First-principles data

r2SCAN predicts that N_P–Be_In in ZB InP (charge +2, Cs symmetry, atom: the defect's N, with 1 Be and 1 P as neighbours) has a Be–N–P bond angle of 130 deg.